Simulation summary

| formula | case | method | remark | gas-phase electronic part of the Gibbs energy barrier at 25 °C [kJ/mol] | continuum solvation part of the Gibbs energy barrier at 25 °C [kJ/mol] | zero-point part of the Gibbs energy barrier at 25 °C [kJ/mol] | thermal enthalpy part of the Gibbs energy barrier at 25 °C [kJ/mol] | entropic (-TΔS) part of the Gibbs energy barrier at 25 °C [kJ/mol] |
|---|---|---|---|---|---|---|---|---|
| aqueous cleavage of the Si-O bond of SiH(SiH3)2-OH (a cluster model of silicon) by HF2⁻ | with 3 extra explicit water molecules and 1 M etchant, via an associative route | ωB97M-V/SMD//B3LYP-D4 | this method missed its lab check | -80.0 | 68.2 | 7.8 | -2.1 | 57.3 |
| GeH(OH)2-SiH3 + HO2⁻ reaction in aqueous solution (Ge–Si bond oxidation, SiGe cluster model) | 1 M etchant, +3 explicit H2O, multi-step oxidation | ωB97M-V/SMD//B3LYP-D4 | this method missed its lab check; ωB97M-V's barriers for Ge and SiGe are far above those from measured etch rates | -111.8 | 77.9 | 9.8 | -1.6 | 55.8 |
| HF-induced Si-Cl cleavage in SiH(SiH3)2-Cl (halogen-etched Si cluster model, aqueous) | with 3 extra explicit water molecules and 1 M etchant, via an associative route | ωB97M-V/SMD//B3LYP-D4 | this method missed its lab check | 0.6 | -16.2 | -0.3 | 2.0 | 46.6 |
| aqueous-phase HF attack on a GeH2(GeH3)–H cluster representing germanium with cleavage of the Ge–H bond | 3 additional explicit water molecules, 1 M etchant, direct pathway without adduct formation | ωB97M-V/SMD//B3LYP-D4 | this method missed its lab check; ωB97M-V's barriers for Ge and SiGe are far above those from measured etch rates | 132.6 | -32.8 | -2.6 | 0.3 | 47.7 |
| cleavage of the In–N bond by HBr in water for the InCl2(H2O)-NH2 cluster model of InN | microsolvated by 3 additional H2O, c(preassociated etchant) = 1 mol/L, entering ligand first adds to the metal center | ωB97M-V/SMD//B3LYP-D4 | this method missed its lab check; the metal has fewer neighbors than in many solids, so may react far more easily than its film; the metal may hold too few waters; ωB97M-V's barriers on metals are below measured ones | 39.1 | 14.6 | -4.6 | -0.9 | 3.3 |
| breaking of the germanium-germanium bond in GeH2F-GeH3 (a molecular model of germanium) by the HF2⁻ ion in water | with 3 extra explicit water molecules and 1 M etchant, via an associative route | ωB97M-V/SMD//B3LYP-D4 | this method missed its lab check; ωB97M-V's barriers for Ge and SiGe are far above those from measured etch rates | 20.6 | 58.3 | 0.1 | 1.0 | 50.2 |
| aqueous cleavage of the Si-O bond of SiH2(OH)-OSiH3 (a cluster model of hydrogen silsesquioxane) by acid hydrolysis with H3O⁺ | with 3 extra explicit water molecules and 1 M etchant, via an associative route | ωB97M-V/SMD//B3LYP-D4 | this method missed its lab check; probably too high, as the hydronium must stay beside the bond | -20.1 | 33.8 | 11.8 | -2.5 | 56.4 |
| aqueous reaction of water with the Sc2O3 model cluster ScF2(H2O)-OSc(OH)2(H2O) that breaks the Sc–O bond | hydrolyzed in pure water, 3 more waters included explicitly | ωB97M-V/SMD//B3LYP-D4 | this method missed its lab check; the metal has fewer neighbors than in many solids, so may react far more easily than its film; the metal may hold too few waters; ωB97M-V's barriers on metals are below measured ones; forms with a further bridge, which can be much lower, were left out | 63.1 | -10.5 | 1.0 | -3.6 | 6.7 |